Computed values

1. Ge3Sb16Se30 [P3m1], orbitals: Ge Sb Se: r²SCAN+rVV10 share of Ge s at the top of a free layer's filled states 0.00 %, share of Ge p at the top of a free layer's filled states 0.00 %, share of Sb s at the top of a free layer's filled states 18 %, share of Sb p at the top of a free layer's filled states 3 %, share of Se s at the top of a free layer's filled states 0.00 %, share of Se p at the top of a free layer's filled states 76 %